DFT results

hexagonal GaN, sulfur–sulfur defect pair (S_N–S_N); HSE06 (remark: shallow levels aren't counted); charge state stable across the entire band gap: 2 e
β-Ga2O3 (space group C2/m), Al on Ga's site next to Sn on Ga's site; HSE06 (remark: shallow levels aren't counted); charge state stable across the entire band gap: 1 e
ZnGaInO₄ (space group P2/m, No. 10), silicon–magnesium defect pair (Si_Ga–Mg_Zn), an ordered alloy; HSE06 (remark: shallow levels aren't counted); charge state stable across the entire band gap: 1 e
wurtzite ZnO (space group P63mc), Cl on O's site next to Si on Zn's site; HSE06 (remark: shallow levels aren't counted); charge state stable across the entire band gap: 3 e
zinc-blende SiGe, fluorine–antimony defect pair (Fᵢ–Sb_Si), an ordered alloy; HSE06 (remark: shallow levels aren't counted); charge state stable across the entire band gap: 0 e
CuAu-I ordered InGaAs2 (space group P-4m2), Zn on Ga's site next to a vacancy of In, an ordered alloy; HSE06 (remark: Zn_Ga–v_In(0) can rearrange into a lower defect; the host may rearrange around Zn_Ga–v_In(0); shallow levels aren't counted); charge state stable across the entire band gap: 0 e
diamond-cubic Ge, gallium–carbon defect pair (Ga_Ge–C_Ge); HSE06 (remark: shallow levels aren't counted); charge state stable across the entire band gap: -1 e
2H-WSe₂, rhenium–nitrogen defect pair (Re_W–N_Se); HSE06 (remark: shallow levels aren't counted); charge state stable across the entire band gap: 0 e